Formula & Space group & Functional & Result \\
\hline
monoclinic As$_{3}$GeSi$_{2}$ & No. 12 & HSE06 & theoretical monolayer energy gap 2.17 eV \\
LiPuBr4 & P2/m & HSE06 & theoretical monolayer energy gap 3.43 eV \\
EuHI & P4/nmm & r2SCAN+rVV10 & theoretical monolayer energy gap 0.89 eV; theoretical smallest vertical gap between same-spin bands of the free-standing layer 0.91 eV; theoretical E$_{g}$ (monolayer, with SOC) 0.67 eV \\
orthorhombic ClO$_{3}$SbTe & No. 62 & HSE06 & theoretical monolayer energy gap 4.51 eV \\
rhombohedral AcFI$_{2}$ & No. 160 & HSE06 & theoretical monolayer energy gap 4.39 eV \\
Mg3Ga2Cl8 & C2/m & HSE06 & theoretical monolayer energy gap 5.36 eV \\
monoclinic CaRuSr & No. 12 & r2SCAN+rVV10 & theoretical monolayer energy gap 0.00 eV \\
monoclinic GeLiS$_{3}$Sc & No. 11 & HSE06 & theoretical monolayer energy gap 2.33 eV \\
orthorhombic BiO(NO$_{3}$) (bismuthyl nitrate) & No. 39 & r2SCAN+rVV10 & theoretical monolayer energy gap 3.43 eV; theoretical minimum vertical band gap of the free-standing layer 3.47 eV; theoretical E$_{g}$ (monolayer, with SOC) 2.91 eV \\
monoclinic O$_{2}$SbTl & No. 15 & r2SCAN+rVV10 & theoretical monolayer energy gap 3.20 eV; theoretical minimum vertical band gap of the free-standing layer 3.23 eV; theoretical E$_{g}$ (monolayer, with SOC) 3.14 eV \\
tetragonal HfSeTa & No. 129 & r2SCAN+rVV10 & theoretical monolayer energy gap 0.00 eV \\
monoclinic AsP & No. 12 & HSE06 & theoretical monolayer energy gap 2.47 eV \\